DFT results

scheelite-type SrMoO4 (space group I41/a), (001) surface, ending in 2 O over SrMo by r²SCAN → tensile surface stress averaged over directions 0.8 N/m